First-principles data

Calculations on a bismuth atom occupying a selenium lattice site (site 2 of 5) in Pt4 S5 Se5 Zr1 (space group No. 8) (20% Bi doping) with HSE06+D3(BJ) yield a computed gap between filled and empty levels of 0.000 eV.

Calculations on a neutral aluminum-on-phosphorus antisite defect (site 2 of 4) in Al1 Ga2 N1 P2 (space group No. 8) (36-atom simulation cell) with HSE06 yield a computed gap between filled and empty levels of 0.000 eV.

With DD-RSH-CAM, we obtain for a neutral vacancy on the oxygen sublattice (site 3 of 3) in Li1 O4 Rb2 V1 (space group No. 36) (32-atom simulation cell) a computed gap between filled and empty levels of 5.047 eV.

With r²SCAN+D3(BJ), we obtain for a phosphorus atom occupying a selenium lattice site (next to 1 Ag and 3 Pt) in Ag1 Pt2 Se4 (space group No. 10) (1 of 16 replaced) a computed gap between filled and empty levels of 0.000 eV.